DFT results

- AlInSb2 (R3m): HSE06 hybrid DFT (remark: doubtful: it includes the strain energy of another functional's geometry) energy relative to the P-4m2 order 8.622 meV/atom
- TiSi3O8 (I-42d), I-4 order: r2SCAN meta-GGA energy relative to the P-4m2 order -15.06 meV/atom
- Al2PAs (R3m): DFT (PBE) (remark: doubtful: it includes the strain energy of another functional's geometry) energy relative to the P-4m2 order 1.769 meV/atom
- In2SbAs (F-43m): r2SCAN+D3(BJ) (remark: doubtful: it includes the strain energy of another functional's geometry) energy relative to the P-4m2 order 4.205 meV/atom
- InGaSb2 (Ima2): DFT-LDA energy relative to the P-4m2 order 3.238 meV/atom
- AlGaP2 (Ima2): GFN1-xTB (tight binding) energy relative to the P-4m2 order 1.926 meV/atom
- Ga2PAs (F-43m): r2SCAN meta-GGA (remark: doubtful: it includes the strain energy of another functional's geometry) energy relative to the P-4m2 order 1.407 meV/atom
- Ga2PN (P-4m2), atomic ordering with P222 symmetry: PBE+D3 (remark: doubtful: it includes the strain energy of another functional's geometry) energy relative to the P-4m2 order -0.450 meV/atom